{"formula": "amorphous HfO2 with 6.7 OH per nm²", "case": "C atom (bonded to 3 H and N; one of 2 alike) of intact adsorbed 1,3-dimethylimidazol-2-ylidene, coverage 0.84 per nm²", "xc": "r²SCAN on r²SCAN+rVV10 geometries", "remark": "one small patch, and a learned potential made the glass", "Bader charge of C (ground state) [e]": 0.31, "Bader charge of C (with the core hole, counting its charge) [e]": -0.74, "adsorbate's gain of Bader electrons with the core hole (which overstates the charge transfer)": 0.11, "range of the initial-state C 1s shifts over the like atoms (highest less lowest) [eV]": 0.05}
{"formula": "pristine RuAl (110) facet", "case": "C atom (in C6H15NSi; bonded to 3 H and C; one of 4 alike) of reacted SiH3(NiPr2) (split into C6H15NSi (on Al and Ru) and 2 × H (on Ru)), adsorbed at an areal density of 1.00/nm²", "xc": "r²SCAN on r²SCAN+rVV10 geometries", "remark": "other products may be lower; the hole is probably overscreened in this small cell; a charge-transfer final state, so the main line may lie higher", "Bader charge of C (with the core hole, counting its charge) [e]": -1.10, "adsorbate's gain of Bader electrons with the core hole (which overstates the charge transfer)": 0.56}
{"formula": "clean wurtzite ZnO(10-10)", "case": "C atom (in C6H18HfN3; bonded to 3 H and N; one of 6 alike) of the adsorbed product of the step Hf(NMe2)4 → Hf(NMe2)3* + NMe2*, adsorbed at an areal density of 0.75/nm²", "xc": "r²SCAN on r²SCAN+rVV10 geometries", "remark": "the product may have lower forms", "Bader charge of C (ground state) [e]": 0.41, "Bader charge of C (with the core hole, counting its charge) [e]": -0.75, "adsorbate's gain of Bader electrons with the core hole (which overstates the charge transfer)": 0.21, "range of the initial-state C 1s shifts over the like atoms (highest less lowest) [eV]": 0.74}
{"formula": "clean W(110) surface", "case": "C atom (bonded to 2 H and 2 C; one of 2 alike) of intact adsorbed 3-hexyne, adsorbed at an areal density of 0.88/nm²", "xc": "r²SCAN on r²SCAN+rVV10 geometries", "Bader charge of C (ground state) [e]": -0.01, "Bader charge of C (with the core hole, counting its charge) [e]": -1.06, "adsorbate's gain of Bader electrons with the core hole (which overstates the charge transfer)": 0.61}
{"formula": "amorphous SiO₂ with a surface OH density of 4.1 nm⁻²", "case": "C atom (in C12H34N4Zr; bonded to 3 H and C; 5.1 Å above the adsorbate-free surface's top heavy atom) of reacted Zr(NEtMe)4 (turned into C12H34N4Zr (with H2 from the slab, on O)), adsorbed at an areal density of 0.69/nm²", "xc": "r²SCAN on r²SCAN+rVV10 geometries", "remark": "one small patch, and a learned potential made the glass; the surface is metastable, as it has a lower form; other products may be lower", "Bader charge of C (ground state) [e]": 0.03, "Bader charge of C (with the core hole, counting its charge) [e]": -1.12, "adsorbate's gain of Bader electrons with the core hole (which overstates the charge transfer)": 0.09}
{"formula": "clean Ru(0001) surface", "case": "C atom (bonded to 3 H and C; one of 3 alike) of intact adsorbed (2,4-dimethylpentadienyl)(ethylcyclopentadienyl)ruthenium, adsorbed at an areal density of 0.99/nm²", "xc": "r²SCAN on r²SCAN+rVV10 geometries", "remark": "partly dissociated, with a bond stretched by over 18%", "Bader charge of C (ground state) [e]": 0.06, "Bader charge of C (with the core hole, counting its charge) [e]": -1.10, "adsorbate's gain of Bader electrons with the core hole (which overstates the charge transfer)": 0.74, "range of the initial-state C 1s shifts over the like atoms (highest less lowest) [eV]": 0.29}
{"formula": "clean Rh(111) surface", "case": "C atom (in C8H10O2Ru; bonded to 2 H, C and Ru; one of 2 alike) of the adsorbed product of the step Ru(dmbd)(CO)3 → Ru(dmbd)(CO)2* + CO* (dmbd = 2,3-dimethylbutadiene), adsorbed at an areal density of 1.01/nm²", "xc": "r²SCAN on r²SCAN+rVV10 geometries", "remark": "the product may have lower forms; a charge-transfer final state, so the main line may lie higher", "Bader charge of C (with the core hole, counting its charge) [e]": -1.18, "adsorbate's gain of Bader electrons with the core hole (which overstates the charge transfer)": 0.88}
{"formula": "bare α-Al₂O₃ (0001) substrate", "case": "C atom (bonded to H and 2 C; C-C 1.40 to 1.41 Å; one of 2 alike) of intact adsorbed ZrCp(NMe2)3, adsorbed at an areal density of 0.73/nm²", "xc": "r²SCAN on r²SCAN+rVV10 geometries", "remark": "partly dissociated, with a bond stretched by over 18%; at best metastable, as a reacted form is lower", "Bader charge of C (ground state) [e]": -0.05, "Bader charge of C (with the core hole, counting its charge) [e]": -1.24, "adsorbate's gain of Bader electrons with the core hole (which overstates the charge transfer)": 0.15}
{"formula": "clean Mo(110) surface", "case": "C atom (in C6H6N; bonded to H and 2 C, and to Mo of the surface; C-C 1.43 to 1.45 Å, C-surface Mo 2.39 Å) of the adsorbed product of the step aniline → NHPh* + H* (aniline dissociates at a bond to H), adsorbed at an areal density of 0.89/nm²", "xc": "r²SCAN on r²SCAN+rVV10 geometries", "remark": "the product may have lower forms", "Bader charge of C (ground state) [e]": -0.24, "Bader charge of C (with the core hole, counting its charge) [e]": -1.26, "adsorbate's gain of Bader electrons with the core hole (which overstates the charge transfer)": 0.83}
{"formula": "OsAl", "sg": "Pm-3m, cubic", "case": "diffusion of interstitial carbon, at the highest-energy saddle point for 3D diffusion, C coordinated by 2 Os and 2 Al", "xc": "r2SCAN meta-GGA", "Bader charge of C [e]": -1.36, "Bader volume of C [Å³]": 10.0}
{"formula": "clean Cu(111) surface", "case": "C atom (bonded to 2 C and N) of intact adsorbed aniline, adsorbed at an areal density of 1.14/nm²", "xc": "r²SCAN on r²SCAN+rVV10 geometries", "Bader charge of C (ground state) [e]": 0.28, "Bader charge of C (with the core hole, counting its charge) [e]": -0.88, "adsorbate's gain of Bader electrons with the core hole (which overstates the charge transfer)": 0.70}
{"formula": "clean NiSi(010) (Pnma setting, b the shortest axis)", "case": "C atom (in CH3Ga; bonded to 3 H and Ga) of reacted GaMe3 (split into CH3Ga (on Ni and Si) and 2 × CH3 (on Si)), adsorbed at an areal density of 0.89/nm²", "xc": "r²SCAN on r²SCAN+rVV10 geometries", "remark": "the thin slab distorts; the surface is metastable, as it has a lower form; other products may be lower", "Bader charge of C (ground state) [e]": -0.45, "Bader charge of C (with the core hole, counting its charge) [e]": -1.21, "adsorbate's gain of Bader electrons with the core hole (which overstates the charge transfer)": 0.73}
{"formula": "bare CoSi2(111), ending in a Si-Co-Si trilayer", "case": "C atom (bonded to 3 H and Al; one of 2 alike) of intact adsorbed AlMe2Cl, coverage 0.91 per nm²", "xc": "r²SCAN on r²SCAN+rVV10 geometries", "remark": "at best metastable, as a reacted form is lower", "Bader charge of C (ground state) [e]": -0.72, "Bader charge of C (with the core hole, counting its charge) [e]": -1.37, "adsorbate's gain of Bader electrons with the core hole (which overstates the charge transfer)": 0.40}
{"formula": "amorphous Si₃N₄ surface with 4.3 NH₂ and 4.3 NH groups per nm²", "case": "C atom (in C9H10O2Ru; bonded to O and Ru, and to N of the surface) of reacted RuCpEt(CO)2 (inserted into a surface Si-N bond), adsorbed at an areal density of 0.86/nm²", "xc": "r²SCAN on r²SCAN+rVV10 geometries", "remark": "one small patch, and a learned potential made the glass; the surface is metastable, as it has a lower form; other products may be lower", "Bader charge of C (ground state) [e]": 1.10, "Bader charge of C (with the core hole, counting its charge) [e]": 0.14, "adsorbate's gain of Bader electrons with the core hole (which overstates the charge transfer)": 0.83}
{"formula": "Ir(111)-(2×2) with 0.25 ML of O in fcc sites", "case": "C atom (bonded to 2 H and 2 C; one of 2 alike) of intact adsorbed BuSH, adsorbed at an areal density of 0.98/nm²", "xc": "r²SCAN on r²SCAN+rVV10 geometries", "Bader charge of C (ground state) [e]": 0.03, "range of the initial-state C 1s shifts over the like atoms (highest less lowest) [eV]": 0.26}
{"formula": "gaseous methoxo(methyl)bis(methylcyclopentadienyl)zirconium (Zr(MeCp)2Me(OMe))", "case": "C atom (bonded to H, 2 C and Zr; C-C 1.41 to 1.42 Å, C-Zr 2.56 Å; one of 4 alike), isolated, in vacuum", "xc": "r²SCAN on r²SCAN+rVV10 geometries", "Bader charge of C (ground state) [e]": -0.17, "Bader charge of C (with the core hole, counting its charge) [e]": -1.27, "range of the initial-state C 1s shifts over the like atoms (highest less lowest) [eV]": 0.15}
{"formula": "bare hexagonal La₂O₃(0001) surface", "case": "C atom (in C2H6N; bonded to 3 H and N, and to La of the surface; C-N 1.45 Å, C-surface La 3.11 Å) of the adsorbed product of the step Hf(NMe2)4 → Hf(NMe2)3* + NMe2*, adsorbed at an areal density of 0.83/nm²", "xc": "r²SCAN on r²SCAN+rVV10 geometries", "remark": "the product may have lower forms", "Bader charge of C (ground state) [e]": 0.35}
{"formula": "bare TiN(100)", "case": "C atom (bonded to H and 2 C, and to Ti of the surface; one of 2 alike) of intact adsorbed thiophene, coverage 0.86 per nm²", "xc": "r²SCAN on r²SCAN+rVV10 geometries", "Bader charge of C (ground state) [e]": -0.09, "Bader charge of C (with the core hole, counting its charge) [e]": -1.26, "adsorbate's gain of Bader electrons with the core hole (which overstates the charge transfer)": 0.68}
{"formula": "H–Si(100)(2×1) with one Si–H bond per dimer atom", "case": "C atom (in C3H6O2; bonded to 3 H and C) of reacted EtCOOH (inserted into a surface Si-Si bond), adsorbed at an areal density of 0.85/nm²", "xc": "r²SCAN on r²SCAN+rVV10 geometries", "remark": "other products may be lower", "Bader charge of C (ground state) [e]": 0.01, "Bader charge of C (with the core hole, counting its charge) [e]": -1.11, "adsorbate's gain of Bader electrons with the core hole (which overstates the charge transfer)": 0.17}
{"formula": "4H-SiC", "case": "interstitial tantalum, 4H structure, net charge +1", "xc": "r2SCAN meta-GGA", "Bader charge of C (one atom 2.1 Å from the defect's centre) [e]": -2.45, "Bader charge of C (mean over 2 atoms 2.2 Å from the defect's centre) [e]": -2.58, "Bader charge of Si (one atom 2.3 Å from the defect's centre, the lower in value of 2 sorts there) [e]": 2.31, "Bader charge of Si (mean over 2 atoms 2.3 Å from the defect's centre, the higher in value of 2 sorts there) [e]": 2.51, "Bader charge of C (mean over 2 atoms 2.4 Å from the defect's centre) [e]": -2.62, "Bader charge of C (one atom 2.5 Å from the defect's centre) [e]": -2.63}
{"formula": "wurtzite AlN", "case": "defect pair of substitutional oxygen on the nitrogen site and substitutional carbon on the nitrogen site, charge 0, atom: C with 4 Al at 1.88 to 1.90 Å, part of the defect", "xc": "r2SCAN meta-GGA", "Bader charge of C (ground state) [e]": -2.93}